Calculated properties

Q: What does r2SCAN give for La3O4Cl [P4/mmm]?
A: The energy of formation is -3.6 eV per atom.

Task: estimate the HISS result for rhombohedral TiZrCrMo3 [R3m, no. 160] (remark: doubtful: the average over energy may be far from the value at the Fermi level itself, and can even change the other way).
Answer: density of states within about 0.2 eV of the Fermi level 0.374 states/eV per atom